Calculated properties

When a free-standing (010) nanofilm (thickness 0.31 nm) of Rh1 Si1 (Pnma, orthorhombic) (2-layer slab at 300 K, current in the [100] direction) is calculated with r2SCAN (remark: not checked against measurements; very sensitive to the Fermi level), the electrical conductivity normalized to the bulk value for the same constant relaxation time is 5.72.